YbSe2 in Pa-3, No. 205; DFT-r2SCAN; enthalpy of formation: -1.5 eV atom⁻¹
kyanite (Al2SiO5) in P-1, No. 2, (0 1 0) surface; DFT-r2SCAN; E_surf: 1.3 J m-2